Calculated properties

We ran GGA-PBE on Al3PAs2 in I-4m2 (+3.6% uniaxial strain along [001]) and found that its total (electronic + ionic) dielectric constant is 11.